Simulation summary

At the PBE level, Mg2HfGeO6 (R3) shows a ρ_calc of 6.020 g cm⁻³, an average nearest-neighbour interatomic distance of 1.981 Å, an a-axis length of 5.196 Å, a c of 14.01 Å and a ⟨dNN⟩ (Hf site, 6-fold coordination) of 2.108 Å. According to PBE, the tin nitride Sn3N4 (I-43d) has a ρ_calc of 6.393 g cm⁻³, an average nearest-neighbour interatomic distance of 2.076 Å, an a-axis length of 7.538 Å and a ⟨dNN⟩ (Sn site, 4-fold coordination) of 2.076 Å. Experiment gives Sn3N4 (γ, spinel, Fd-3m) a density of 7.42 g/cm³. At the r2SCAN level, NaGaTe2 (I-42d) shows a ρ_calc of 4.270 g cm⁻³, an average nearest-neighbour interatomic distance of 2.747 Å, an a-axis length of 7.147 Å, a c of 10.60 Å and a ⟨dNN⟩ (Na site, 4-fold coordination) of 3.114 Å. According to PBEsol, Be3ZnS2Se2 (P3m1) has a ρ_calc of 3.882 g cm⁻³, an average nearest-neighbour interatomic distance of 2.158 Å, an a-axis length of 3.610 Å, a c of 11.92 Å and a ⟨dNN⟩ (Be site, 4-fold coordination) of 2.191 Å. According to PBE+D3(BJ), Bi2S3 (R-3m) has a ρ_calc of 6.719 g cm⁻³, an average nearest-neighbour interatomic distance of 2.777 Å, an a-axis length of 4.012 Å, a c of 27.35 Å and a d_avg (S site to first-shell neighbours) of 2.847 Å. Experiment gives Bi2S3 (bismuthinite, Pnma) a density of 6.808 g/cm³ (299 K, X-ray cell volume). At the PBEsol level, the indium gallium aluminum arsenide In2Ga2Al3As7 (I-4m2) shows a ρ_calc of 4.765 g cm⁻³, an average nearest-neighbour interatomic distance of 2.487 Å, an a-axis length of 4.095 Å, a c of 40.51 Å and a ⟨dNN⟩ (As site, 4-fold coordination) of 2.508 Å. At the r2SCAN level, HTaO3 (R-3c) shows a ρ_calc of 8.565 g cm⁻³, an average nearest-neighbour interatomic distance of 1.567 Å, an a-axis length of 4.648 Å, a c of 14.29 Å and a ⟨dNN⟩ (H site, 6-fold coordination) of 2.164 Å. At the r2SCAN level, Pb2BiNbO6 (Amm2) shows a ρ_calc of 7.937 g cm⁻³, an average nearest-neighbour interatomic distance of 2.064 Å, an a-axis length of 8.037 Å, a b of 6.402 Å, a c of 6.607 Å and a ⟨dNN⟩ (Pb site, 11-fold coordination) of 3.087 Å.